{"formula": "InGaZnO4 in the amorphous phase", "case": "Ga atom (bonded to 4 O; 3.75 Å from the defect) at an O vacancy holding one H (charge -1; as H on metal; the missing O was bonded to 3 In and 1 Ga; nearest metals Ga at 2.0 Å, Ga at 2.2 Å, In at 2.3 Å, In at 2.3 Å and In at 2.9 Å)", "xc": "DFT-r2SCAN", "remark": "not checked against measurements; a learned potential made the glass; metals trap two of the electrons, and in HSE06 such forms are almost never as stable as charge +1; includes a lasting rearrangement of the glass; without the cell's charged background, about 0.2 eV higher per unit of positive charge; with the core hole its sign may differ", "ΔE_B(Ga 1s, initial state) with respect to the pristine-film Ga average [eV]": 0.07, "Ga 1s binding energy shift in the initial-state approximation, relative to the same atom without the defect [eV]": 0.15}